DFT results

Crystal & System & Functional & Remark & Shortest Sb–X distance (X = any atom) [Å] \\
\hline
added Sb atom in hydrogenated amorphous silicon carbide with 42% H (SiC:H) & charge state 0, averaged over the lowest-energy site in each cell & DFT (r2SCAN) & this method missed its lab check; the glass is a bond-switching model & 2.03 \\